Computed values

| compound | system | method | remark | lowest harmonic normal-mode frequency within the band [cm^-1] | harmonic frequency ω of the band's highest-frequency mode [cm^-1] |
|---|---|---|---|---|---|
| α-cristobalite SiO2(101) with 4.9 single silanols per nm² | band of the Hf-O stretch of OH bonded to Hf (mixed with the bend of OH bonded to Hf; 2 modes per cell) at the reacting site after the step Hf-O-H* + Zr(NMe2)4 → Hf-O-Zr(NMe2)3* + HNMe2 (earlier: HfCl4 binds at O-H and loses Cl as HCl, then H2O replaces the grafted group's Cl with OH, releasing HCl (three times)), 1.6 nm² cell | r2SCAN+rVV10 | such values missed their lab check in r2SCAN+rVV10; the product may have lower forms; less sure, as it couples to atoms that were held | 581 | 616 |
| adsorbate-free Ru(0001) | band of the C-H stretch of CH3 bonded to C (the lower in wavenumber of 2 such; 2 modes per cell) at the reacting site after the step SiH3(NiPr2) → SiH3* + NiPr2*, 1.0 nm² cell | r2SCAN+rVV10 | such values missed their lab check in r2SCAN+rVV10; the product may have lower forms | 2866 | 2878 |